InO₈P₂Y (I4̄m2) was studied in TASK, where its direction-averaged hole mass mh (harmonic mean) equals 2.869 m₀.

Within MS2, LaLiTe₂ (P3̄m1) is found to have a calculated E_gap of 1.35 eV.